Simulation summary

Calculations on FeSi (P2_1/c, #14) (under uniaxial strain of +0.8% in the [100] direction) with vdW-DF2 yield a magnetic moment of 0.4 μB per atom. In experiments on unstrained FeSi (phase not stated), the saturation moment per atom is 0.1 μB (5 K, disordered alloy, per Fe atom, magnetisation measurements).